Cl elimination from adsorbed cyclo[CH(SiCl$_{2}$)CHCHCHCH] to cyclo[CH(SiCl)CHCHCHCH]* and Cl* on the tetragonal MoSi$_{2}$(110) surface terminated by both Mo and Si / rev-vdW-DF2 / Cl-Si separation at the saddle point for the dissociating bond: 2.93 Å / TS imaginary mode frequency with a frozen slab (absolute value): 48 cm-1 / q$_{Bader}$(ads) at the TS: -1.87 e / zero-point energy correction to the forward activation energy: -0.01 eV